DFT results

1. Co3Se4 (space group C2/m, #12): DFT (PBEsol) electronic DOS g(E_F) 0.765 states/eV per atom, spin polarization near E_F -16.56 %, maximum local spin moment 0.186 Bohr magnetons
2. NaCl-type HfC, (110) surface, 9.7 Å slab: DFT-LDA (remark: doubtful) electronic DOS g(E_F) 0.336 states/eV per atom